{"formula": "bare Si(100), with buckled dimers (p(2×2))", "case": "surface Si atom (bonded to 3 Si, and to Ti of the adsorbate; 0.1 Å below the adsorbate-free surface's top heavy atom; one of 2 alike) beside reacted TiBr4 (split into Br3Ti (on Si) and Br (on Si)), coverage 0.85 per nm²", "xc": "r2SCAN on r2SCAN+rVV10 geometries", "remark": "other products may be lower", "ground-state partial charge on Si from Bader analysis [e]": -0.12, "Q_Bader of Si (final state, incl. core-hole charge) [e]": -1.21, "max–min spread in initial-state Si 2p3/2 chemical shifts among like atoms [eV]": 0.16}
{"formula": "single Ir atom adsorbed on clean TiN(100)", "xc": "transition-state theory on r2SCAN+rVV10", "remark": "this method missed its lab check on barriers", "single-path hopping rate in the most favorable direction at 25 °C [s⁻¹]": 140, "single-path hopping rate in the most favorable direction at 100 °C [s⁻¹]": 13000, "single-path hopping rate in the most favorable direction at 250 °C [s⁻¹]": 2.4e+06, "single-path hopping rate in the most favorable direction at 400 °C [s⁻¹]": 4.3e+07}
{"formula": "the gas-phase reaction SeMe → Se + Me", "xc": "PBE0-D3(BJ)", "bond dissociation enthalpy at 298 K [kJ mol⁻¹]": 268.3, "entropy of reaction at 298 K and 1 bar [J/(mol K)]": 118}
{"formula": "gas-phase dissociative ionization e⁻ + GaF3(py) → GaF2(py) + F⁺ + 2 e⁻", "case": "py: pyridine", "xc": "ωB97M-V//ωB97X-D3(BJ)", "remark": "not checked against measurements", "0 K thermochemical limit for the reaction [eV]": 23.06}
{"formula": "8-formula-unit perovskite SrTiO3 cell containing 1 In and 1 Ta in place of Ti atoms", "case": "lowest arrangement found, stress-free, space group P1, pseudocubic axes a ≤ b ≤ c", "xc": "r2SCAN+rVV10", "remark": "not checked against measurements; functionals give different space groups; the cell is polar, so this may be a frozen ferroelectric's response; omits the quantum motion that keeps real SrTiO3 non-polar; includes local shifts around the defects", "ionic polarization calculated from formal charges [μC cm⁻²]": 12.4}
{"formula": "gaseous SOF3", "case": "name: trifluorooxosulfur", "xc": "CCSD(T)//ωB97X-D3(BJ)", "adiabatic EA [eV]": 4.34}
{"formula": "cubic C", "sg": "Fd-3m, #227", "case": "interstitial N, neutral, 1 unpaired electron, 1e20 defects/cm³", "xc": "HSE06 (partly with r2SCAN force constants) + T-matrix and Boltzmann transport", "remark": "the same calculation in r2SCAN missed its lab check; leaves out scattering by the defect's spin or reorientation; from a small supercell, whose images affect the defect strongly", "mean phonon relaxation rate due to defect scattering at 4 THz [ns⁻¹]": 0.22, "mean phonon relaxation rate due to defect scattering at 6 THz [ns⁻¹]": 1.3, "mean phonon relaxation rate due to defect scattering at 8 THz [ns⁻¹]": 6.0, "mean phonon relaxation rate due to defect scattering at 12 THz [ns⁻¹]": 78, "mean phonon relaxation rate due to defect scattering at 16 THz [ns⁻¹]": 130, "mean phonon relaxation rate due to defect scattering at 24 THz [ns⁻¹]": 90}
{"formula": "W(CH3)Br/W(110) adsorption system", "xc": "rev-vdW-DF2", "remark": "this method missed its lab check", "ΔE_form (ref. W(s), HBr(g), CH4(g), H2(g)) [eV]": -1.15}
{"formula": "aminated monoclinic HfO2(001), with 3.8 bridging NH2 and 3.8 bridging OH per nm²", "case": "surface Hf atom (bonded to 6 O, and to O of the adsorbate; 1.6 Å below the adsorbate-free surface's top heavy atom) beside reacted acetylacetone (enol) (split into C5H7O2 (on Hf) and H (on N)), coverage 0.95 per nm²", "xc": "r2SCAN+rVV10", "remark": "the surface is metastable, as it has a lower form; other products may be lower", "smallest bonded Hf–O distance [angstrom]": 2.00, "max. Hf-O bond distance [angstrom]": 2.22, "Hf–O bond length to the adsorbate [angstrom]": 2.32}
{"formula": "reaction Hhfac* → hfac* + H* on Rh(111)", "case": "Hhfac: hexafluoroacetylacetone (enol), hfac: hexafluoroacetylacetonate", "xc": "rev-vdW-DF2", "remark": "not checked against measurements", "ΔEr (each adsorbed species calculated separately) [eV]": -0.07}
{"formula": "saddle point for WCl5 + SiF(OH)(OSiH3)2 → W(OSiF(OSiH3)2)Cl4 + HCl on the gas-phase potential energy surface", "case": "doublet path; second reactant: a molecular model of a silanol beside a fluoride; surface modeled: silica", "xc": "ωB97X-D3(BJ)", "imaginary frequency ν‡ (absolute value) [1/cm]": 966, "Hirshfeld group charge Q of the atoms originating from the first reactant [e]": 0.06, "fragment spin population of reactant 1": 0.99}
{"formula": "tetragonal BaTiO3(001) film (space group P4mm) between two short-circuited SrO-terminated SrMoO3(001) electrodes", "case": "17 cation planes thick, ending in TiO2, cubic perovskite SrMoO3 strained to fit the film, abrupt single-domain model, at the interface that the polarization points away from", "xc": "r2SCAN+rVV10", "remark": "not checked against measurements", "area-normalised count of contacts from film titanium to electrode oxygen [per nm²]": 6.4, "shortest contact distance between film Ti and electrode O atoms [angstrom]": 2.01, "average Ti(film)–O(electrode) contact distance [angstrom]": 2.01, "area-normalised count of contacts from film oxygen to electrode strontium [per nm²]": 25.4, "shortest contact distance between film O and electrode Sr atoms [angstrom]": 2.65, "average O(film)–Sr(electrode) contact distance [angstrom]": 2.65}
{"formula": "aqueous oxidation of the Si-Si bond of SiH-Si at a corner of a ten-atom cage cut from silicon and capped with H, as on a (111) face (a cluster model of silicon) by H2O2", "case": "3 further explicit waters, etchant at 1 mol/L, one-step oxidation", "xc": "r2SCAN-D4/SMD//B3LYP-D4", "remark": "this method missed its lab check; the change with temperature is unreliable", "log₁₀(k_TST/s⁻¹) per bond (80 °C, [etchant] = 1 M)": -2.8}
{"formula": "hexagonal BaCuP", "sg": "P63/mmc, #194", "case": "r2SCAN structure", "xc": "LAK", "mean Fermi velocity vF [×10⁵ m/s]": 3.75}
{"formula": "bare monoclinic WO3(001) substrate", "case": "ordered monolayer of the amine C8H19N (R-NH2 → RNH2*, R = octyl), 1.84 molecules per nm², 1 per cell", "xc": "rev-vdW-DF2", "remark": "not checked against measurements", "reaction energy per molecule relative to the uncoated surface and gas-phase molecules (negative = favorable) [eV]": -2.10, "areal reaction energy ΔE/A (uncoated surface and gas as reference, ΔE < 0 favorable) [eV/nm²]": -3.9}
{"formula": "single Ir adatom on a pseudomorphic Cu bilayer on Ir(111)", "xc": "r2SCAN+rVV10", "remark": "the added element's arrangement is assumed", "nearest-neighbor Cu distance at the saddle point of the minimum-barrier hop [angstrom]": 2.35, "transition-state height above the clean surface's topmost atom, for the lowest-barrier hop [angstrom]": 1.52, "Bader charge at the saddle point of the lowest-barrier hop [e]": -0.46, "unsigned Hirshfeld spin moment of the adatom in the transition state for the easiest hop [μ_B]": 1.02}
{"formula": "clean Pt(111)", "case": "reaction SiMe3(NMe2) → C5H14NSi* + H* (by C-H scission; SiMe3(NMe2) = (dimethylamino)trimethylsilane), 1.07 nm² cell", "xc": "r2SCAN+rVV10", "remark": "its electronic state is in doubt", "dTS(C–H) of the bond cleaved in the reaction [angstrom]": 1.38, "lower limit of the transition-state imaginary frequency [1/cm]": 728, "zero-point correction to the TS energy referenced to the separated reactants [eV]": -0.10}
{"formula": "hexagonal La2O3", "sg": "P-3m1", "case": "Mn on La's site, in its lowest form at each charge", "xc": "HSE06", "remark": "the supercell may bias an open shell's anisotropy; not checked against measurements", "variation in defect formation energy with Fermi level at the top of the valence band, charge state -1, isotropic volume change of -1.5% [meV]": -26, "variation in defect formation energy with Fermi level at the top of the valence band, charge state -1, isotropic volume change of +1.5% [meV]": 6, "change in defect formation energy at -2% biaxial strain in the (001) plane for charge state -1, with the Fermi level at the VBM [meV]": -253, "change in defect formation energy at +2% biaxial strain in the (001) plane for charge state -1, with the Fermi level at the VBM [meV]": 46, "formation energy at -1% strain under [100] uniaxial stress relative to the unstrained crystal, charge state -1, energetically most favourable orientation, Fermi level at the valence band maximum [meV]": -53, "formation energy at +1% strain under [100] uniaxial stress relative to the unstrained crystal, charge state -1, energetically most favourable orientation, Fermi level at the valence band maximum [meV]": -7}
{"formula": "a-Si3N4 with an areal density of 4.3 per nm² for NH2 and 4.3 per nm² for NH", "case": "reaction [C11H19O2]* + Mo(CO)6 → [C11H19O2]Mo(CO)5* + CO at a full inhibitor layer of 2,2,6,6-tetramethyl-3,5-heptanedione (enol) (bound by Hthd + NH2* → C11H19O2* + NH3; 1.7 per nm²), less one molecule per cell,, 1.16 nm² cell", "xc": "r2SCAN+rVV10", "remark": "one patch of a glass that a learned potential made; the reference layer relaxed to a lower form; the slab has a lower form", "reacting Mo···O separation at the transition state [angstrom]": 2.69, "reacting Mo···C separation at the transition state [angstrom]": 2.78}
{"formula": "substitutional Zn at the Ru site of the Σ5 (310)[001] symmetric tilt grain boundary in CsCl-type RuAl", "case": "substituting for Ru 3.2 Å from the boundary plane, one solute atom per 0.84 nm²", "xc": "r²SCAN", "remark": "not checked against measurements", "solute binding energy relative to a substitutional site in bulk RuAl, negative if bound [eV]": 0.36}
{"formula": "one Se atom on free-standing pristine monolayer h-BN", "case": "where it lands", "xc": "HSE06-D3(BJ) on r2SCAN+rVV10 geometries", "theoretical Γ-point energy gap Eg in a supercell with 72 sheet atoms [eV]": 3.61}
{"formula": "a-InGaZnO4 (low density, 5.53 g/cc)", "case": "In atom (bonded to 6 O; to 5 O without the defect; 2.70 Å from the defect) at interstitial H (charge -1; as a hydroxyl; nearest metals In at 2.5 Å, In at 2.7 Å, Zn at 2.7 Å, In at 2.7 Å and In at 2.9 Å)", "xc": "r²SCAN", "remark": "such values missed their lab check, which had only other elements; a learned potential made the glass; metals trap two of the electrons, and in HSE06 such forms are almost never as stable as charge +1; includes a lasting rearrangement of the glass", "nuclear quadrupole interaction constant C_Q(¹¹⁵In) [MHz]": -200, "electric-field-gradient (EFG) asymmetry η": 0.84}
{"formula": "clean Co(0001)", "case": "surface Co atom (bonded to 9 Co, and to Cl of the adsorbate; 0.1 Å above the adsorbate-free surface's top heavy atom; one of 5 alike) beside reacted SiCl4 (split into Cl2Si (on Co) and 2 × Cl (on Co)), coverage 1.19 per nm²", "xc": "r2SCAN+rVV10", "remark": "other products may be lower", "shortest Co–Co bond [angstrom]": 2.42, "max. Co-Co bond distance [angstrom]": 2.50, "Co–Cl bond length to the adsorbate [angstrom]": 2.33}
{"formula": "rutile TiO2 supercell (8 formula units) with 1 Mg and 2 Ta substituting for Ti atoms", "case": "lowest arrangement found, stress-free, space group Imm2, the ideal rutile cell's axes a ≤ b", "xc": "GGA-PBEsol", "remark": "not checked against measurements", "cell parameter a [angstrom]": 4.645, "lattice constant b [angstrom]": 4.645, "c lattice parameter [angstrom]": 2.989, "formula-unit volume [Å^3]": 32.25, "maximum absolute deviation of the lattice angles α, β, γ from 90° [deg]": 0.1}
{"formula": "the gas-phase reaction WCl(NH2)5 → WCl(NH2)4 + NH2", "xc": "r2SCAN-D4//PBE0-D3(BJ)", "remark": "not checked against measurements", "bond dissociation enthalpy at 298 K [kJ mol⁻¹]": 206.3}
{"formula": "free-standing ZrO2 slab (parent phase: polar orthorhombic Pca21, orientation: (001), cation layers: 4)", "case": "polar axis c, with 1 × (OH⁻ added on the positive face and H⁺ added on the negative face) per 27 Å² cell", "xc": "HSE06 on r2SCAN+rVV10 geometries", "remark": "not checked against measurements; sensitive to the arrangement of H; the k-mesh can miss a band edge", "ionization potential E_vac − E_VBM at the positively polarized surface [eV]": 7.11, "ionisation potential at the negatively polarised face [eV]": 7.17, "Eea (positively polarised face) [eV]": 2.35, "electron affinity of the negative polar surface [eV]": 2.41, "theoretical band gap (counting any surface states) [eV]": 4.8}
{"formula": "complexation reaction [Ga(H2O)6]³⁺ + H2P2O7²⁻ = [Ga(H2P2O7)(H2O)4]⁺ + 2 H2O in water", "case": "ligand, in any protonation state: pyrophosphate", "xc": "ωB97M-V/C-PCM//B3LYP-D4 with no outer waters", "remark": "the same calculation in ωB97M-V/SMD missed its lab check", "log₁₀ K_bind (25 °C)": 33.3}
{"formula": "diffusion of the Si vacancy along the (211) twin boundary in C11b MoSi2", "xc": "r²SCAN", "remark": "not checked against measurements", "Em along [1-20] [eV]": 0.84, "Em along [21-5] [eV]": 0.84, "minimum migration barrier over directions, relative to the bulk value [eV]": 0.26, "migration barrier in the easiest direction minus the bulk's, plus the segregation energy [eV]": -1.17}
{"formula": "rutile TiO2 supercell (8 formula units) with 3 Ga and 3 Ta substituting for Ti atoms", "case": "one quasi-random cell, stress-free, space group Imm2", "xc": "r2SCAN+rVV10", "remark": "not checked against measurements", "maximum oxygen offset with respect to its site in the ideal structure [angstrom]": 0.04}
{"formula": "N2H4 adsorbed on bare NiSi(010), in the setting Pnma, whose b is the shortest axis", "case": "coverage 0.89 per nm², intact", "xc": "vdW-DF2", "remark": "not checked against measurements; the thin slab distorts; the surface is metastable, as it has a lower form; at best metastable, as a reacted form is lower in r2SCAN+rVV10", "E_slab+ads − E_slab − E_ads,free [eV]": -0.95}
{"formula": "O-site N dopant in amorphous InGaZnO (In/Ga/Zn = 1/4/1)", "case": "at an O site originally bonded to Ga at 1.85 Å, Ga at 1.90 Å, Ga at 2.13 Å, Zn at 2.20 Å", "xc": "HSE06", "remark": "a learned potential made the glass; not checked against measurements, and a related check on crystals missed; a single hole may be bound too weakly; one site in one model; includes a lasting rearrangement of the glass", "E_CBM - E(+1/0) [eV]": 0.59, "E(+1/0) - E_VBM [eV]": 2.28}
{"formula": "O-site N dopant in amorphous InGaZnO (In/Ga/Zn = 1/1/2)", "case": "at an O site originally bonded to Zn at 1.93 Å, Zn at 2.01 Å, In at 2.08 Å, Zn at 2.11 Å", "xc": "r²SCAN", "remark": "a learned potential made the glass; not checked against measurements, and a related check on crystals missed; one site in one model", "E(+1/−1) - E_VBM [eV]": 0.93}